Simulation summary

DFT (PBE) gives the (11-20) surface of Cd2PI in P3m1 (10.9 Å film) (remark: doubtful: it includes the strain energy of another functional's geometry) a specific surface energy of 0.19 J m⁻².
MACE-MPA-0 (machine-learned potential) gives the (100) surface of Mn₂NiSi in I-4m2, tetragonal (d_slab = 3.6 Å) a specific surface energy of 1.76 J m⁻².
DFT (PBE) gives the (110) surface of WAlAs in I4mm (9.3 Å film) (remark: doubtful: it includes the strain energy of another functional's geometry) a specific surface energy of 1.75 J m⁻².
DFT (r2SCAN) gives the (11-20) surface of Cd₂ZnSeTe₂ in P3m1, trigonal (d_slab = 8.8 Å) (remark: doubtful: it includes the strain energy of another functional's geometry) a specific surface energy of 0.28 J m⁻².
PBE+D3 gives the (010) surface of In₂GaPAs₂ in Imm2, orthorhombic (d_slab = 4.2 Å) (remark: doubtful: it includes the strain energy of another functional's geometry) a specific surface energy of 0.62 J m⁻².
DFT (PBEsol) predicts that the (001) surface of Ru₂Sb₂TeS in P2₁, monoclinic (d_slab = 6.0 Å) (remark: doubtful: it includes the strain energy of another functional's geometry) has a specific surface energy of 1.70 J m⁻².
revPBE predicts that the (010) surface of CdIn in Cmmm, orthorhombic (d_slab = 4.7 Å) (remark: doubtful: it includes the strain energy of another functional's geometry) has a specific surface energy of 0.32 J m⁻².
MEAM (force field) gives the (100) surface of Fe₃CoNi₃ in Imm2, orthorhombic (d_slab = 4.9 Å) a specific surface energy of 2.18 J m⁻².
DFT (PBEsol) gives the (110) surface of IrPtGeSi in Pmc2₁, orthorhombic (d_slab = 9.3 Å) a specific surface energy of 1.61 J m⁻².
DFT (PBE) gives the (100) surface of SnSiO₄ in Pmn2₁, orthorhombic (d_slab = 9.0 Å) a specific surface energy of 1.08 J m⁻².
Tersoff (force field) gives the (110) surface of B3 ZnO (d_slab = 6.4 Å) a specific surface energy of 0.65 J m⁻².
DFT (PBEsol) predicts that the (010) surface of Pb₅S₃Se₂ in Immm, orthorhombic (d_slab = 9.2 Å) (remark: doubtful: it includes the strain energy of another functional's geometry) has a specific surface energy of 0.30 J m⁻².
PET-OMAD-S (machine-learned potential) predicts that the (100) surface of GaSb in I-4m2, tetragonal (d_slab = 16.3 Å) has a specific surface energy of 0.38 J m⁻².
rSCAN predicts that the (11-20) surface of GaAlSb₂ in R3m, rhombohedral (d_slab = 13.0 Å) (remark: doubtful: it includes the strain energy of another functional's geometry) has a specific surface energy of 0.60 J m⁻².
DFT (PBEsol) gives the (11-20) surface of MnBi in P6₃/mmc, hexagonal (d_slab = 8.3 Å) (remark: doubtful: it includes the strain energy of another functional's geometry) a specific surface energy of 1.02 J m⁻².
DFT (PBE) predicts that the (110) surface of L10 NiFe (d_slab = 5.3 Å) has a specific surface energy of 2.33 J m⁻².